Calculations on Pd replacing In (4-fold site) in tetragonal InTe (on 1 of 16 sublattice sites) with DFT (PBEsol) yield a calculated gap between filled and empty levels of 0.000 eV.

With DFT (r2SCAN), we obtain for Sn replacing As in monoclinic Cd3AsI3 (space group Pm) (on 1 of 4 sublattice sites) (remark: doubtful: the k-points may have missed a band edge, or a crossing of bands) a calculated gap between filled and empty levels of 0.078 eV.

With DFT (LDA), we obtain for Ga substituting for Sn in PbSnTe2 (space group Amm2) (1 in 6) a calculated gap between filled and empty levels of 0.000 eV.

With hybrid DFT (HSE06), we obtain for Rh replacing Sn in L12 Pd3Sn (on 1 of 8 sublattice sites) a calculated gap between filled and empty levels of 0.000 eV.

With DFT (r2SCAN), we obtain for Sn replacing C (site 3 of 3) in monoclinic Ge3SiC4 (space group Cm) (on 1 of 16 sublattice sites) a calculated gap between filled and empty levels of 0.000 eV.

With hybrid DFT (HSE06), we obtain for Sn substituting for V in BaV2P4O14 (space group P-1) (1 in 4) a calculated gap between filled and empty levels of 0.899 eV, a net spin moment of the cell of 7 μB and a largest spin moment on one atom of 2.407 μB.

Calculations on a neutral Ga vacancy (site 1 of 2) in CrGa2AlO6 (space group R3) (40-atom cell) with DD-PBE0 yield a calculated gap between filled and empty levels of 2.531 eV, a net spin moment of the cell of 9 μB and a largest spin moment on one atom of 2.600 μB.

With hybrid DFT (HSE06), we obtain for Cd replacing vanadium in orthorhombic niobium vanadium oxide (NbVO5) (space group Pnma) (on 1 of 4 sublattice sites) a calculated gap between filled and empty levels of 1.632 eV, a net spin moment of the cell of 3 μB and a largest spin moment on one atom of 1.102 μB.

Calculations on Pb replacing Rh in rhombohedral yttrium rhodium fluoride (YRhF6) (space group R-3) (on 1 of 4 sublattice sites) with r2SCAN0 yield a calculated gap between filled and empty levels of 2.247 eV, a net spin moment of the cell of 1 μB and a largest spin moment on one atom of 0.415 μB.

With hybrid DFT (HSE06), we obtain for Cl replacing O (site 4 of 4) in monoclinic LaTiP2O8 (space group C2) (on 1 of 32 sublattice sites) a calculated gap between filled and empty levels of 0.730 eV, a net spin moment of the cell of 5 μB and a largest spin moment on one atom of 1.290 μB.

Calculations on Eu substituting for La in MgLa2GeO6 (space group R-3) (1 in 6) with DSH yield a calculated gap between filled and empty levels of 6.949 eV, a net spin moment of the cell of 6 μB and a largest spin moment on one atom of 5.995 μB.

Calculations on Mg3Pb5S7Se (space group Cm) with r2SCAN+SOC yield a calculated gap between filled and empty levels of 0.000 eV.

Calculations on a neutral O vacancy in Cs5AgO2Te (space group P4/mmm) (36-atom cell) with DD-PBE0 yield a calculated gap between filled and empty levels of 1.902 eV.

Calculations on hexagonal Ba3Ca3As2P4 (space group P-62m) with vdW-DF3-opt1 yield a calculated gap between filled and empty levels of 0.139 eV.

Calculations on P replacing Ge in monoclinic Sr4GeTeI2 (space group P2/m) (on 1 of 4 sublattice sites) with DFT (PBEsol) yield a calculated gap between filled and empty levels of 0.000 eV.

With HSE06+D3(BJ), we obtain for neutral Cu in an interstitial position in trigonal vanadium chloride (VCl3) (space group P-31m) (24-site supercell) a calculated gap between filled and empty levels of 0.071 eV, a net spin moment of the cell of 13 μB and a largest spin moment on one atom of 1.975 μB.

Calculations on a neutral vacant S site (next to 6 Sc) in trigonal YSc3C2S2 (space group P3m1) (32-site supercell) with hybrid DFT (HSE06) yield a calculated gap between filled and empty levels of 0.000 eV.

With HSE12s, we obtain for vanadium replacing Ta (13-fold site) in a sheet of tantalum sulfide (Ta2S) (12.5% V doping) (remark: doubtful: the moment doesn't fit the electron count, so bands are partly filled on this k-mesh) a calculated gap between filled and empty levels of 0.000 eV, a net spin moment of the cell of 2.447 μB and a largest spin moment on one atom of 2.187 μB.

With hybrid DFT (HSE06), we obtain for TlCrOsO6 (space group P312) (remark: doubtful: the moment doesn't fit the electron count, so bands are partly filled on this k-mesh) a calculated gap between filled and empty levels of 0.000 eV and a largest spin moment on one atom of 2.570 μB.

With DSH, we obtain for Si replacing N in monoclinic Rb2TeN2 (space group C2/c) (on 1 of 12 sublattice sites) a calculated gap between filled and empty levels of 2.100 eV, a net spin moment of the cell of 1 μB and a largest spin moment on one atom of 0.335 μB.

Calculations on Sn substituting for P in KZnP (space group P63/mmc) (1 in 8) with WC (remark: doubtful: the moment doesn't fit the electron count, so bands are partly filled on this k-mesh) yield a calculated gap between filled and empty levels of 0.000 eV.

With DFT (LDA), we obtain for monoclinic gallium aluminum antimonide (Ga3AlSb4) (space group Pm) a calculated gap between filled and empty levels of 0.000 eV.

Calculations on As replacing Te in monoclinic magnesium mercury telluride (MgHgTe2) (space group C2/c) (on 1 of 16 sublattice sites) with hybrid DFT (HSE06) yield a calculated gap between filled and empty levels of 0.000 eV.

With DFT (PBEsol), we obtain for a neutral vacant Zn site in zinc-blende ZnPo (32-site supercell) a calculated gap between filled and empty levels of 0.000 eV.

With DFT (LDA), we obtain for As replacing Ge (site 2 of 3) in tetragonal SnGe6Si (space group I-4) (on 1 of 24 sublattice sites) a calculated gap between filled and empty levels of 0.000 eV.

Calculations on Y replacing La in trigonal lanthanum lead iodide (La2PbI2) (space group P-3m1) (on 1 of 14 sublattice sites) with r2SCAN+SOC yield a calculated gap between filled and empty levels of 0.128 eV.

Calculations on a neutral vacant Sb site (site 1 of 2) in orthorhombic Al5AsSb4 (space group Imm2) (50-site supercell) with HISS yield a calculated gap between filled and empty levels of 0.561 eV, a net spin moment of the cell of 1 μB and a largest spin moment on one atom of 0.173 μB.

With B3LYP, we obtain for Sb replacing Cd in monoclinic CdZn4SeTe4 (space group Cm) (on 1 of 5 sublattice sites) a calculated gap between filled and empty levels of 1.343 eV, a net spin moment of the cell of 1 μB and a largest spin moment on one atom of 0.435 μB.

With MS-B86bl, we obtain for triclinic CdHgSeTe (space group P1) a calculated gap between filled and empty levels of 0.000 eV.

Calculations on a neutral Se-on-Te antisite (site 4 of 4) in Hg3Zn2SeTe4 (space group Imm2) (30-atom cell) with N12 yield a calculated gap between filled and empty levels of 0.025 eV.

Calculations on Ga substituting for Ge (next to 6 Te) in Sn2Ge4SeTe5 (space group Pm) (1 in 8) with DFT (LDA) yield a calculated gap between filled and empty levels of 0.000 eV.

With DFT (r2SCAN), we obtain for trigonal Ga5AlAsSb5 (space group P3m1) a calculated gap between filled and empty levels of 0.000 eV.